With RPBE//rev-vdW-DF2, we obtain for dissociation of adsorbed OH into adsorbed H and O on Si-terminated Mo3Si(110) precovered with 17.7 Si per nm² (slab area 1.35 × 10⁻¹⁴ cm² per cell) (remark: the surface itself rearranges; the layer rearranges into a lower form than its reference; the search may have missed a lower arrangement of the layer; the barrier may be too low, as DFT didn't follow the whole path) a reverse activation barrier from the separately adsorbed products of 1.51 eV.